Computed values

Calculations on Mn₄CoNi₃ (space group Fmm2) with BLYP (remark: not the ground state; doubtful: it includes the strain energy of another functional's geometry) yield a MnCo–MnNi mixing energy (Pmma endmembers as reference) of 10.17 meV per atom.
With DFT-PBEsol, we obtain for LaIrRhO₆ (space group P312) (remark: not the ground state) a volume per atom of 13.3 Å3/atom.
With DFT (LDA), we obtain for a (010)-oriented surface of CaLaCuTe₃ (space group P2₁/m) (6.4 Å thick) an ionisation energy of 4.34 eV.
With DFT-PBEsol, we obtain for a Zn_Pd center in Sr₂Pd₂Ag (space group P4/mbm) (1/12 substitution) a DOS within ~0.4 eV of EF of 0.442 states/eV per atom.
With r2SCAN+D3(BJ)+SOC, we obtain for a neutral V_Hf center in HfTiZnGa (space group I4̄m2) (32-atom host supercell, chemical potentials taken from the elemental phases) an energy of formation of 1.89 eV.
With SevenNet-0 (machine-learned potential), we obtain for a (112̄0)-oriented surface of RuIr (space group P6̄m2) (6.8 Å thick) an E_surf of 2.78 J m-2.
With DFT-r2SCAN, we obtain for a (110)-oriented surface of Ta₃Nb₄Rh (space group P4/mmm) (4.6 Å thick) an E_surf of 2.40 J m-2.
With TM, we obtain for GaAl₄P₄As (space group Cm) a calculated VBM–CBM gap of 1.49 eV.
With DFT-r2SCAN, we obtain for a (001)-oriented surface of Ti₂Mo (space group I4/mmm) (4.7 Å thick) a work function Φ of 3.43 eV.
Calculations on a (100)-oriented surface of La₂AgSn₂ (space group P4/mbm) (7.6 Å thick) with DFT-PBEsol yield a DOS within ~0.2 eV of EF of 0.793 states/eV per atom.
Calculations on a Sb_Hg center (site 1 of 2) in MgHg₂Zn₂Te₅ (space group R3m) (1/8 substitution) with DFT-HSE06 (remark: doubtful: it includes the strain energy of another functional's geometry) yield an energy of substitution of 2.21 eV.
With DFT (LDA), we obtain for a (110)-oriented slab of NbRh₂Al (with a thickness of about 8 Å) a DOS within ~0.2 eV of EF of 0.836 states/eV per atom.
With PET-OMat-S (machine-learned potential), we obtain for a (001)-oriented surface of LaCrF₆ (space group Fm3̄m) (12.6 Å thick) an E_surf of 0.51 J m-2.
With TM, we obtain for an Ir_Ru center in Ba₃SrRu₂O₉ (space group P3̄m1) (1/6 substitution) (remark: doubtful) a DOS within ~0.4 eV of EF of 0.216 states/eV per atom, a spin polarisation near the Fermi level of 26.42 %, a total spin magnetic moment of the cell of 0.999 μB and a maximum local spin moment of 1.725 μB.
With HISS, we obtain for a (101̄0)-oriented surface of NaLi₂LaP₂ (space group P3̄m1) (11.1 Å thick) a calculated minimum direct energy gap of 1.571 eV.
Calculations on a (010)-oriented surface of MgRhSi₂ (space group Cmcm) (4.5 Å thick) with DFT (LDA) (remark: doubtful: it includes the strain energy of another functional's geometry) yield an E_surf of 1.56 J m-2.
Calculations on a (110)-oriented surface of BaCu₄P₂ (space group C2/m) (11.4 Å thick) with r2SCAN+SOC yield a DOS within ~0.2 eV of EF of 0.317 states/eV per atom.
With rVV10, we obtain for a neutral S-on-Mo antisite (next to 2 Se and 4 Te) in Mo4SSe4Te3 (space group Cm) (24-atom cell, from the pure elements) an energy of formation of 3.09 eV.
With r2SCAN+D3(BJ), we obtain for a neutral Ta-on-Hf antisite (next to 6 Te) in Hf2TaSe3Te3 (space group P3m1) (36-atom cell, from the pure elements) an energy of formation of 1.60 eV.
Calculations on a (112̄0)-oriented surface of InBP₂ (space group P3m1) (5.4 Å thick) with DFT-r2SCAN yield a ⟨dNN⟩ of 2.153 Å, a geometric slab thickness excluding atomic radii of 4.798 Å and a shortest interatomic contact of 1.926 Å.
Calculations on Mo₂Re₂S₅Se₃ (space group Pm) with r2SCAN+D3(BJ) yield an average distance from Se to its 3 nearest neighbors of 2.534 Å.
Calculations on an As_Ni center in Ti₂Ni (space group Fd3̄m) (1/8 substitution) with DFT-r2SCAN yield a DOS within ~0.4 eV of EF of 1.182 states/eV per atom.
Calculations on a (001)-oriented surface of Ag₃Te₂ (space group P4̄2₁m) (10.2 Å thick) with DFT-PBEsol yield an E_surf of 0.30 J m-2.
Calculations on Hf4Ru5Sn (space group P4/mmm) with DFT-r2SCAN yield a lattice parameter a of 3.234 Å, a c of 16.02 Å, a density of 13.27 g/cm³, a ⟨dNN⟩ of 2.788 Å and a shortest interatomic contact of 2.778 Å.
With DFT-PBEsol, we obtain for a (110)-oriented surface of RhZnSb (space group F4̄3m) (4.3 Å thick) a work function Φ of 4.41 eV.
Calculations on a (110)-oriented surface of Ag₄SnSb (space group P4/mmm) (10.5 Å thick) with vdW-DF3-opt1 yield a DOS within ~0.2 eV of EF of 0.302 states/eV per atom.
With DFT-r2SCAN, we obtain for Ta₄AuC₂As (space group P6̄m2) a DOS within ~0.4 eV of EF of 0.341 states/eV per atom.
Calculations on an In_Ga center in SC16 GaAs (1/16 substitution) with DFT-HSE06 yield a calculated HOMO-LUMO gap of 0.048 eV.
Calculations on a (100)-oriented surface of Pd₃Ag₄ (space group Immm) (4.2 Å thick) with DFT-r2SCAN yield a ⟨dNN⟩ of 2.750 Å, a geometric slab thickness excluding atomic radii of 2.812 Å and a shortest interatomic contact of 2.632 Å.
Calculations on a (100)-oriented surface of KSnH (space group Ama2) (9.3 Å thick) with DFT-HSE06 yield a calculated VBM–CBM gap of 0.54 eV.
With SG4, we obtain for a Ca_Ba center in BaLa₂ZnO₅ (space group I4/mcm) (1/4 substitution) (remark: doubtful: it includes the strain energy of another functional's geometry) an energy of substitution of 0.71 eV.
With DFT-r2SCAN, we obtain for a C_N center (next to 1 Nb, 1 Ta and 4 Ti) in Ti₂TaNbN₄ (space group I4/mmm) (1/20 substitution) a DOS within ~0.4 eV of EF of 0.412 states/eV per atom.